When the recoil ejection of Ti from the surface of initially bare TiN(100) surface with N replaced by 2 O (11.2 per nm²) (kick along the outward normal to the Ti atom, which has 5 Ti-O bonds to the surface and lies 0.44 Å below the highest atom, 0.71 nm² cell at 0 K, one trajectory after a recoil of 11.6 eV) is calculated with r²SCAN molecular dynamics, the force on titanium directed back towards the surface at 90.08 fs is 1.11 eV/Å, the force on titanium directed back towards the surface at 118.15 fs is 0.54 eV/Å and the force on titanium directed back towards the surface at 157.45 fs is 0.25 eV/Å.

We ran PBEsol ΔSCF on HSE06 geometries on an O atom (bonded to 2 Si at 1.61 to 1.70 Å with an angle of 161°; 1.7 Å from the defect's centre; at the Si0.5Ge0.5/SiO2 interface at the channel's lower face) at a Si dangling bond (backed by one Ge, one O and one Si) (charge -1; at the Si0.5Ge0.5/SiO2 interface at the channel's lower face) in a stack of HfO2/SiO2 on Si0.5Ge0.5(001) strained to Si (remark: atoms' shifts narrowly missed their lab check; one small model of the interface; the alloy is an ordered stand-in) and found that its O 1s XPS chemical shift from the mean line inside the amorphous SiO2 on the top face of the channel in the defect-free stack is -2.07 eV, its ΔEIS(O 1s) relative to the mean line in defect-free amorphous SiO2 on the channel's upper face is -0.80 eV and its final-state (screening) part of the O 1s shift relative to the mean line inside the amorphous SiO2 on the channel's upper face without the defect is -1.27 eV.

We ran BEEF-vdW on rev-vdW-DF2 geometries on an ordered monolayer of the carboxylic acid C19H38O2 (R-COOH → RCOO* + ½ H2, R = octadecyl) on bare Cu(110) surface (4.46 molecules per nm², 2 per cell) (remark: this kind of calculation missed its lab check; such changes were mostly too negative; a thicker slab binds a little more weakly) and found that its coating-induced work function change is -0.16 eV.

We ran r²SCAN+rVV10 on an isolated Au adatom on Mo(211) (remark: the slab's magnetism may be an artefact) and found that its shortest adatom–Mo bond length at the saddle point of the hop with the lowest activation energy is 2.71 angstrom, its height above the topmost atom of the clean surface at the saddle point of the lowest-barrier hop is 1.48 angstrom, its net atomic charge from Bader analysis at the saddle of the easiest hop is -0.65 e and its magnitude of the adatom's Hirshfeld magnetic moment (spin only) at the easiest hop's transition state is 0.01 Bohr magnetons.

When NO on P's site in free-standing monolayer phosphorene is calculated with HSE (remark: the carrier is lower when delocalised; such values missed their lab check), the ε(0/-) − Ev is 2.01 eV, the Ec − ε(0/-) is -0.41 eV and the (0/-1) transition level referenced to vacuum is -3.45 eV.

When an interstitial nickel atom (Ni_i) in α-quartz GeO2 is calculated with r²SCAN (remark: a lower state may be missing), the Ni site-projected magnetic moment inside the PAW augmentation sphere, defect charge +2 is 1.69 Bohr magnetons, the Ni site-projected magnetic moment inside the PAW augmentation sphere, defect charge +1 is 0.98 Bohr magnetons and the Ni site-projected magnetic moment inside the PAW augmentation sphere, defect charge -1 is 0.79 Bohr magnetons.

We ran r²SCAN on an O atom (bonded to 4 In; 3.07 Å from the defect) at an O vacancy with one H 3.3 Å away (charge -1; as H on metal; the missing O was bonded to 3 In; the metals nearest to the vacant site are In at 1.4 Å, In at 1.9 Å, In at 2.3 Å, In at 3.1 Å and In at 3.8 Å) in non-crystalline In2O3 (remark: such values missed their lab check; a learned potential made the glass; metals trap two of the electrons, and in HSE06 such forms are almost never as stable as charge +1) and found that its ¹⁷O quadrupolar coupling constant C_Q is 2.88 MHz and its asymmetry parameter of the nuclear quadrupole interaction is 0.05.

When gaseous HfO(OH) (name: hydroxooxohafnium) is calculated with G0W0@ωB97X-D3(BJ)//ωB97X-D3(BJ) (remark: not checked against measurements), the negative of the energy of occupied level 1 relative to vacuum, counted from the highest, degenerate levels grouped is 7.5 eV, the negative of the energy of occupied level 2 relative to vacuum, counted from the highest, degenerate levels grouped is 10.8 eV, the negative of the energy of occupied level 3 relative to vacuum, counted from the highest, degenerate levels grouped is 10.9 eV, the negative of the energy of occupied level 4 relative to vacuum, counted from the highest, degenerate levels grouped is 12.4 eV, the negative of the energy of occupied level 5 relative to vacuum, counted from the highest, degenerate levels grouped is 12.6 eV and the negative of the energy of occupied level 6 relative to vacuum, counted from the highest, degenerate levels grouped is 16.9 eV.